Simulation summary

At the r2SCAN + Landauer transport level, Ni at the (11-21)[1-100] symmetric tilt grain boundary in hcp Ru (substituting for Ru, 2.39 solute atoms per nm²) (remark: this method missed its lab check on pure metals' clean boundaries; may not be converged) shows a specific resistance added to the clean boundary's of 0.061 fΩ m², a specific resistance of 0.457 fΩ m², a mean electron reflection probability of 41.7 % and a Landauer conductance per area of 0.9140 ×10¹⁵ S/m².
At the LAK + Landauer transport level, tungsten at the Σ3 (111) coherent twin boundary with a [1-10] tilt axis in fcc rhodium (substituting for Rh, 3.2 solute atoms per nm²) (remark: the same calculation in r2SCAN missed its lab check on pure metals' clean boundaries; may not be converged) shows a specific resistance added to the clean boundary's of 0.152 fΩ m², a specific resistance of 0.220 fΩ m², a mean electron reflection probability of 32.9 % and a Landauer conductance per area of 1.499 ×10¹⁵ S/m².
According to PBEsol with spin–orbit coupling + Landauer transport, S at the (114)[1-10] Σ9 STGB of fcc Ir (interstitial, 3.19 solute atoms per nm²) (remark: the same calculation in r2SCAN missed its lab check on pure metals' clean boundaries; a lower structure may exist; the solute changed the boundary's structure; may not be converged) has a specific resistance added to the clean boundary's of 0.131 fΩ m², a specific resistance of 0.716 fΩ m², a mean electron reflection probability of 58.2 % and a Landauer conductance per area of 0.8138 ×10¹⁵ S/m².
According to LAK + Landauer transport, NiAl (CsCl-type) Σ7(321)[-111] STGB with Ti substituted for Al (1.09 solute atoms per nm²) (remark: the same calculation in r2SCAN missed its lab check on pure metals' clean boundaries; may not be converged) has a specific resistance added to the clean boundary's of 0.155 fΩ m², a specific resistance of 0.945 fΩ m², a mean electron reflection probability of 49.6 % and a Landauer conductance per area of 0.5251 ×10¹⁵ S/m².